Simulation summary

With r2SCAN, we obtain for rhombohedral ScAl₂V₈B₁₁O₃₃ [R32, No. 155] (remark: the magnetic order is undecided) a largest atomic magnetic moment of 1.59 Bohr magnetons, a saturation magnetization of 0.38 T and a lowest energy among non-FM spin configurations, referenced to FM of 0.0 meV per magnetic atom.